Calculated properties

Crystal, Space group, Functional, Remark, Result
Mg2Si5N8, Cc, r2SCAN, signs depend on the cell's orientation, second-harmonic generation coefficient d13 1.00 pm/V; second-harmonic generation coefficient d33 -0.91 pm/V; second-harmonic generation coefficient d11 -0.37 pm/V; second-harmonic generation coefficient d31 0.35 pm/V; second-harmonic generation coefficient d32 0.30 pm/V; second-harmonic generation coefficient d12 -0.24 pm/V
CdZn4S5, P3m1, r2SCAN, signs depend on the cell's orientation, second-harmonic generation coefficient d33 12.7 pm/V; second-harmonic generation coefficient d31 -4.96 pm/V; second-harmonic generation coefficient d22 -0.95 pm/V
Rb2TeSe2, Cmc21, r2SCAN, signs depend on the cell's orientation, second-harmonic generation coefficient d31 -388 pm/V; second-harmonic generation coefficient d33 -364 pm/V; second-harmonic generation coefficient d32 -7.79 pm/V
Ag2SiTe3, Cc, r2SCAN, signs depend on the cell's orientation, second-harmonic generation coefficient d32 247 pm/V; second-harmonic generation coefficient d12 -224 pm/V; second-harmonic generation coefficient d11 165 pm/V; second-harmonic generation coefficient d31 132 pm/V; second-harmonic generation coefficient d33 -90.3 pm/V; second-harmonic generation coefficient d13 -51.5 pm/V
WSeS (tungsten sulfoselenide), P-6m2, r2SCAN, signs depend on the cell's orientation, second-harmonic generation coefficient d22 -12.5 pm/V
GaAsO3, Cm, r2SCAN, signs depend on the cell's orientation, second-harmonic generation coefficient d33 -4.81 pm/V; second-harmonic generation coefficient d11 3.52 pm/V; second-harmonic generation coefficient d12 2.32 pm/V; second-harmonic generation coefficient d13 0.72 pm/V; second-harmonic generation coefficient d31 -0.53 pm/V; second-harmonic generation coefficient d32 0.00 pm/V
GaCdON, Pca21, r2SCAN, signs depend on the cell's orientation, second-harmonic generation coefficient d33 -31.1 pm/V; second-harmonic generation coefficient d32 -8.97 pm/V; second-harmonic generation coefficient d31 -2.42 pm/V
Ga2AuCuO4, P-6m2, r2SCAN, signs depend on the cell's orientation, second-harmonic generation coefficient d22 1.26 pm/V
ordered AgBSe0.5S1.5, C2, r2SCAN, signs depend on the cell's orientation, second-harmonic generation coefficient d23 23.1 pm/V; second-harmonic generation coefficient d16 -10.5 pm/V; second-harmonic generation coefficient d14 8.79 pm/V; second-harmonic generation coefficient d22 7.73 pm/V
Ga2SbP, I-42d, r2SCAN, signs depend on the cell's orientation, second-harmonic generation coefficient d14 -105 pm/V
NaKGeO3, Pna21, r2SCAN, signs depend on the cell's orientation, second-harmonic generation coefficient d32 0.48 pm/V; second-harmonic generation coefficient d31 0.04 pm/V; second-harmonic generation coefficient d33 0.02 pm/V
Ga2MgSiN4, I-42m, r2SCAN, signs depend on the cell's orientation, second-harmonic generation coefficient d14 -3.39 pm/V
MgInGaTe4, I-4, r2SCAN, signs depend on the cell's orientation, second-harmonic generation coefficient d14 72.6 pm/V; second-harmonic generation coefficient d31 -21.4 pm/V
CaSiN2, I-42d, r2SCAN, signs depend on the cell's orientation, second-harmonic generation coefficient d14 5.41 pm/V
InNb3O9, P21, r2SCAN, signs depend on the cell's orientation, second-harmonic generation coefficient d22 5.12 pm/V; second-harmonic generation coefficient d23 1.90 pm/V; second-harmonic generation coefficient d14 1.29 pm/V; second-harmonic generation coefficient d16 0.45 pm/V
AlIn4AgSe8, P-42m, r2SCAN, signs depend on the cell's orientation, second-harmonic generation coefficient d14 -39.1 pm/V